{"compound": "dried a-SiO2 with strained, exposed Si sites and 1.4 free OH/nm²", "system": "reaction HfCl4 → HfCl3* + Cl* at a full inhibitor layer of butanethiol (bound by BuSH → C4H9S* + H*; 0.7 per nm²), A = 1.45 nm² per cell", "method": "HSE06-D3(BJ)//r²SCAN+rVV10", "remark": "not checked against measurements; one patch of a glass that a learned potential made; the slab has a lower form", "reaction energy (from the separated reactants to the adsorbed products) [eV]": -1.33}
{"compound": "4H-SiC", "space_group": "P63mc", "system": "N on C's site next to S on C's site, 4H polytype, charge +1, Cs symmetry, local vibrational mode: the 2nd highest of 2, in a phonon gap", "method": "HSE06 at r²SCAN's lattice", "remark": "its lab check passed, but had no case like this", "harmonic wavenumber (96-site cell, one k-point) [cm-1]": 654}
{"compound": "MoOCl4 on p(2×1)-O/W(110), 0.5 ML O in threefold hollows", "system": "coverage 0.88 per nm², reacted: split into MoOCl3 (on O and W) and Cl (on W), 1 Mo-Cl bond opened", "method": "r²SCAN+rVV10", "remark": "not checked against measurements; other products may be lower", "reactive adsorption energy from the gas (negative if exothermic) [eV]": -3.72}
{"compound": "CH2CHCH adsorbed on Mo(110) with an O precoverage of 9.1 nm⁻²", "system": "in-plane cell area 1.75 nm²", "method": "rev-vdW-DF2", "remark": "this method missed its lab check on clean surfaces", "formation energy (against CH4(g) and H2(g)) [eV]": 2.51}
{"compound": "the reaction cyclo[CH(Si)CHCHCHCH]* → (Cp)* + Si* on Ru/Si-terminated CsCl-type RuSi(110)", "method": "rev-vdW-DF2", "remark": "not checked against measurements", "reaction energy (each species adsorbed separately) [eV]": 0.34}
{"compound": "am-InGaZnO4", "system": "O atom (bonded to 2 In, 1 Ga and 1 Zn; 3.56 Å from the defect) at interstitial H (charge -1; as a hydroxyl; nearest metals In at 2.6 Å, Zn at 2.6 Å, Ga at 2.7 Å, In at 2.7 Å and In at 2.7 Å)", "method": "DFT-r2SCAN", "remark": "such values missed their lab check; a learned potential made the glass; metals trap two of the electrons, and in HSE06 such forms are almost never as stable as charge +1", "quadrupole coupling C_Q of ¹⁷O [MHz]": 1.75, "field-gradient asymmetry η": 0.30}
{"compound": "CHNH* → HCN* + H* step on the Si-terminated PtSi(011) slab (axes b < a < c)", "method": "RPBE//rev-vdW-DF2", "activation barrier from the adsorbed reactant [eV]": 1.19}
{"compound": "gas-phase reaction AlH2Ph → AlH + C6H6", "method": "r²SCAN-D4//PBE0-D3(BJ)", "remark": "not checked against measurements", "activation enthalpy at 298 K (one step) [kJ/mol]": 270.6}
{"compound": "elementary step *Ni(tmeda)Cl2 + *Al(C2H5)3 → *Ni(tmeda)Cl + *Al(C2H5)3Cl on NiAl(110) (Al/Ni-terminated)", "system": "tmeda: tetramethylethylenediamine", "method": "r²SCAN+rVV10//rev-vdW-DF2", "remark": "this method puts whole depositions too far uphill", "reaction energy (each species adsorbed separately) [eV]": -0.38}
{"compound": "non-crystalline Si3N4 functionalized with NH2 at 4.3 groups/nm² and NH at 4.3 groups/nm²", "system": "C atom (bonded to 3 H and N; C-N 1.45 Å; one of 7 alike) of intact adsorbed Zr(NMe2)4, adsorption density 0.86 nm⁻²", "method": "PBEsol ΔSCF on r²SCAN+rVV10 geometries", "remark": "its lab check passed, but had no case like this; one small patch, and a learned potential made the glass; the surface is metastable, as it has a lower form; partly dissociated, with a bond stretched by over 18%; a bond of the surface opens", "core-level C 1s binding energy (from the vacuum level of the adsorbate-free surface, calibrated to one measured line) [eV]": 290.08}
{"compound": "Re single atom on pristine InSe monolayer, free-standing", "method": "r²SCAN+rVV10", "remark": "this method missed its lab check", "energy relative to bulk Re (at its deepest site) [eV]": 4.23}
{"compound": "CuAl2", "space_group": "I4/mcm", "system": "Sn on Al's site", "method": "PBEsol on r²SCAN geometries", "remark": "not checked against measurements", "solution energy (against bulk Sn and bulk Al) [eV]": 0.54}
{"compound": "wurtzite GaN", "space_group": "No. 186", "system": "Si_{Ga}-N_{i} pair, charge 0, atom: Ga with 4 N at 1.84 to 1.95 Å, 2.7 Å from the defect", "method": "HSE06 ΔSCF on r²SCAN geometries", "remark": "such values missed their lab check, which had only other elements", "core-level Ga 2p binding-energy shift (relative to the perfect crystal) [eV]": -0.49}
{"compound": "the reaction CCHCHC* → CHCHC* + C* on Ir(111)", "method": "optB88-vdW//rev-vdW-DF2", "remark": "not checked against measurements", "reaction energy (each species adsorbed separately) [eV]": 0.54}
{"compound": "Y-substituted Al0.67Sc0.33N in the layered hexagonal phase, kept flat, with Y at 8.33% cation-site occupancy", "system": "wz (0001) in-plane lattice, ε_∥ = +3%, 1 SQS, Al28Sc16Y4N48", "method": "HSE06 on r²SCAN+rVV10 geometries", "remark": "this method missed its lab check", "calculated band gap (counting any defect levels) [eV]": 2.2}
{"compound": "clean copper (110) surface", "system": "reaction BuSH → SH* + C4H9* (BuSH = butanethiol), at a gas pressure of 10 Pa, in a 1.08 nm² simulation cell", "method": "transition-state theory on optB88-vdW//r²SCAN+rVV10", "remark": "r2SCAN+rVV10 missed its lab check on sticking probabilities; with estimated vibrations", "log10 of the rate constant of the reaction from the adsorbed state in s⁻¹ (250 °C)": 3.4}
{"compound": "amorphous In-Ga-Zn oxide (In:Ga:Zn = 2:1:1)", "system": "In atom (bonded to 5 O; 3.95 Å from the defect) at interstitial H (charge -1; as H on metal; nearest metals Zn at 1.6 Å, In at 2.0 Å, In at 2.4 Å, Zn at 2.8 Å and Ga at 3.7 Å)", "method": "DFT-r2SCAN", "remark": "such values missed their lab check, which had only other elements; a learned potential made the glass; usually not the lowest form at this charge; includes a lasting rearrangement of the glass; the sign means little, as η is near 1", "quadrupole coupling C_Q of ¹¹⁵In [MHz]": 166, "field-gradient asymmetry η": 0.97}
{"compound": "hydroxylated (001) surface of monoclinic HfO2 with 7.6 bridging OH groups per nm²", "system": "O atom (in C5H7O2; bonded to C, and to Hf of the surface) of reacted acetylacetone (enol) (split into C5H7O2 (on Hf) and H (on O)), adsorption density 0.95 nm⁻²", "method": "r²SCAN ΔSCF on r²SCAN+rVV10 geometries", "remark": "its lab check passed, but had no case like this; other products may be lower", "core-level O 1s binding energy (from the vacuum level of the adsorbate-free surface, calibrated to one measured line) [eV]": 536.41, "core-level O 1s binding-energy shift (relative to the substrate's own line) [eV]": 1.11, "initial-state part of the O 1s shift (relative to the substrate's own line) [eV]": 0.39, "final-state (screening) part of the O 1s shift (relative to the substrate's own line) [eV]": 0.72}
{"compound": "zinc-blende GaAs", "space_group": "No. 216", "system": "P_{As} center, uncharged", "method": "PBEsol (partly with r²SCAN force constants) + T-matrix and Boltzmann transport", "remark": "the same calculation in r2SCAN missed its lab check", "threshold defect concentration (lowering the lattice thermal conductivity at 300 K by 10%) [cm⁻³]": 9.6e+19}
{"compound": "a-InGaZnO (In:Ga:Zn = 3:1:1)", "system": "In atom (bonded to 6 O; 3.75 Å from the defect) at an O vacancy holding two H (charge 0; as two H on metals; the missing O was bonded to 1 In and 3 Zn; nearest metals Zn at 1.9 Å, Zn at 2.1 Å, In at 2.1 Å, Zn at 2.8 Å and Zn at 3.3 Å)", "method": "HSE06 on r²SCAN geometries", "remark": "such values missed their lab check, which had only other elements; a learned potential made the glass; the sign means little, as η is near 1", "quadrupole coupling C_Q of ¹¹⁵In [MHz]": 222}
{"compound": "elementary step CH3C(CH)C(CH3)CHO* + O* → CH3C(C)C(CH3)CHO* + OH* on Ru(10-15)", "method": "optB88-vdW//rev-vdW-DF2", "remark": "the same calculation in rev-vdW-DF2 missed its lab check", "activation barrier from the separately adsorbed reactants [eV]": 1.20}
{"compound": "gas-phase TiS homolysis to Ti and S", "method": "CCSD(T)//ωB97X-D3(BJ)", "remark": "not checked against measurements; some of this molecule's thresholds have a large triples correction; a ground state's spin is unsure", "bond dissociation energy at 0 K [eV]": 4.56}
{"compound": "aqueous conversion of [Ga(CH3S)(H2O)5]²⁺ (octahedral, singlet, ligand bound by 1 thiol S) to [Ga(CH3S)(H2O)4]²⁺ (trigonal bipyramidal, singlet, ligand bound by 1 thiol S)", "system": "balanced by liquid water; ligand, in any protonation state: methanethiolate", "method": "ωB97M-V/SMD//B3LYP-D4 with no outer waters", "remark": "not checked against measurements", "standard Gibbs energy change at 25 °C [kJ/mol]": 17.0}
{"compound": "gallium zinc oxide (amorphous, 1 Ga per 2 Zn)", "system": "O vacancy (charge +1; the missing O was bonded to 1 Ga and 3 Zn; nearest metals Ga at 1.7 Å, Zn at 1.8 Å, Zn at 2.6 Å, Zn at 2.6 Å and Zn at 3.5 Å)", "method": "DFT-HSE06", "remark": "not checked against measurements; a learned potential made the glass", "energy relative to the mean of the two neighbouring charge states (positive if this form is never stable) [eV]": 0.67}